DFT results

monoclinic HfO2, space group P21/c, with La on 12.5% and Nb on 12.5% of cation sites, stress-free, one quasi-random Hf24La4Nb4O64 cell by r²SCAN+rVV10 (remark: not checked against measurements) => orientationally averaged ε∞ 4.77